{"formula": "GaInO4Zn", "sg": "P2/m", "case": "Al_Ga-O_i pair, cation-ordered structure, total magnetic moment 1 μB for q = +1 and 0 μB for q = 0", "xc": "HSE06", "remark": "such values missed their lab check", "1D effective phonon energy ħΩ, charge +1, +1/0 CCD [meV]": 31, "Franck–Condon relaxation energy in charge state 0 after a vertical transition from charge state +1 [eV]": 1.51, "Huang–Rhys factor in charge state 0, starting from the geometry of charge state +1": 40, "1D effective phonon energy ħΩ, charge 0, +1/0 CCD [meV]": 34, "full width at half maximum of the emission band at 0 K for electron capture at charge +1 [eV]": 0.59}